DFT results

Compound, Space group, System, Method, Remark, Result
surface-hydroxylated m-HfO₂(001) (7.6 OH_br/nm²), -, "C atom (bonded to H and 2 C) of intact adsorbed acetylacetone (enol), at a coverage of 0.95/nm²", r2SCAN on r2SCAN+rVV10 geometries, "at best metastable, as a reacted form is lower", "Bader charge of C (ground state) 0.07 e; Bader charge of C (with the core hole, counting its charge) -1.25 e; adsorbate's gain of Bader electrons with the core hole (which overstates the charge transfer) 0.12"
ZrN, Fm-3m, "in shear on (110) along [001], other stresses relaxed", RPBE, not checked against measurements; in r2SCAN an instability sets in before the peak, engineering shear strain at the peak stress 40.2 %
dissociative electron attachment to gas-phase Mn(SiH₃)(CO)₄ forming SiH₃⁻ and Mn(CO)₄, -, -, PBE0-D3(BJ)//ωB97X-D3(BJ), not checked against measurements; a ground state's spin is unsure, thermochemical threshold energy at 0 K 1.10 eV
TiSi, Pnma, K on Ti's site, r²SCAN, -, Bader charge of K 0.49 e; magnetic moment of K 0 μB; relaxation volume 17.0 Å³; shortest K-Si distance 2.68 Å; shortest K-Ti distance 3.19 Å
"Zn/Ge co-substituted AlN in the layered hexagonal phase, kept flat, with cation-site fractions of 25% and 25%, respectively", -, "0 GPa, Al₂₄Zn₁₂Ge₁₂N₄₈ quasirandom supercell, single configuration", r2SCAN+rVV10, not checked against measurements, lattice constant a 3.307 Å; lattice constant c 4.402 Å
Si/Ti co-doped tetragonal HfO₂ (P42/nmc) with 6.25% Si and 6.25% Ti on the cation sites, -, "0 GPa, Hf₂₈Si₂Ti₂O₆₄ quasirandom supercell, single configuration", r²SCAN, "not checked against measurements; the tetragonal cell is distorted, and is tetragonal only on average; the cell is held, and may deform if free", mean optical permittivity 4.72
a-InGaO (In:Ga = 3:1), -, "O atom (bonded to 2 In and 2 Ga; 3.32 Å from the defect) at interstitial H (charge -1; as H on metal; nearest metals In at 1.9 Å, In at 1.9 Å, In at 2.4 Å, In at 3.1 Å and In at 3.2 Å)", HSE06 on r2SCAN geometries, such values missed their lab check; a learned potential made the glass; usually not the lowest form at this charge, quadrupole coupling C_Q of ¹⁷O -3.38 MHz
gas-phase dissociative ionization e⁻ + Hf(NMe2)3(NSi2H6) → Hf(NMe2)2(NSi2H6) + NMe2⁺ (rearranged) + 2 e⁻, -, -, ωB97M-V//ωB97X-D3(BJ), not checked against measurements, thermochemical threshold energy at 0 K 9.94 eV
reaction AlH3(N(CH3)3)* → AlH2(N(CH3)3)* + H* on Al/Ir-terminated IrAl(110) precovered with 2.9 PF3 per nm², -, supercell area of 1.02 nm², RPBE//rev-vdW-DF2, a bond is so stretched that an adsorbate may be little more than its pieces; it may split as it lands, activation barrier from the adsorbed reactant 0.27 eV
the aqueous cleavage of the Si-N bond of Si(NH2)2F-NHSiH3 (a cluster model of silicon nitride) by HCl, -, "3 further explicit waters, etchant at 1 mol/L, its parts already together, associative path", ωB97M-V/C-PCM//B3LYP-D4, "this method missed its lab check; probably overstates the barrier, as another protonated group would leave first; another of the molecules may react from a side branch more easily; ωB97M-V's Si-N barriers are far below those from measured etch rates", "Gibbs energy barrier at 25 °C (largest rise from the reactants or any minimum reached first) 75.2 kJ/mol; log10 of the Eyring rate per bond in s⁻¹ (25 °C, 1 mol/L of preassociated etchant) -0.4"
4H-SiC, -, "(Sc_{Si}–Cᵢ) defect complex, at the k site of Si, total magnetic moment 0 μ_B for q = +3 and 1 μ_B for q = +2", r²SCAN, the same atoms are lower as another defect; one charge is never the lowest (negative U); an unsure charge correction; one charge would lose its carrier to a band; this method missed its lab check, transition level above valence band (+3/+2) -0.08 eV; transition level below conduction band (+3/+2) 2.69 eV
zincblende InP, #216, "(O_{P}–Si_{In}) defect complex, charge +1, spin 1/2, about Cs symmetry, nucleus: In with 4 P at 2.55 to 2.58 Å, 4.17 Å from the atom with the most spin, mean of 2 alike", DD-PBE0 on HSE06 geometries, this charge is never the stable one, net spin on the atom (in its Voronoi cell) 0.008 electrons